filled skutterudite LaFe4Sb12 by r²SCAN → net magnetic moment 0.06 μB per atom
Pd3Ru3GeSi2 in P-6 by PBE → net magnetic moment 0.11 μB per atom
Re2SeTe3 in P3m1 by LDA → net magnetic moment 0.00 μB per atom
half-Heusler MnCoSb by PBEsol → net magnetic moment 1.01 μB per atom [experiment: saturation moment per atom 1.33 μB (C1b)]